First-principles data

| crystal | symmetry | case | method | remark | result |
|---|---|---|---|---|---|
| bixbyite In₂O₃ | Ia3̄ | nitrogen interstitial, global-minimum configuration found for each charge state | DD-r2SCAN | not checked against measurements | transition level above valence band (+2/+1) 2.36 eV; pressure coefficient of the transition level's height above the valence band (+2/+1) -10 meV/GPa; pressure coefficient of the transition level's depth below the conduction band (+2/+1) 46 meV/GPa |
| an extra Al atom in amorphous CaMgSi2O6 | - | mean over cells' lowest sites | r2SCAN+rVV10 on r2SCAN geometries | not checked against measurements; a learned potential made the glass; charge or spin leaves the guest in some cells | transition level above valence band (+1/0) 4.04 eV |